rev-vdW-DF2 gives Ta(CH₃O)₂ adspecies on the Si termination of TaSi₂(101̄2) a shortest adsorbate-to-substrate Ta–Si bond distance of 2.56 angstrom, a shortest Ta(adsorbate)–Ta(surface) bond length of 3.15 angstrom, a shortest adsorbate-to-substrate O–Si bond distance of 1.78 angstrom, a length of the longest Ta-O bond within the adsorbed species of 2.25 angstrom and a length of the longest C-O bond within the adsorbed species of 1.45 angstrom.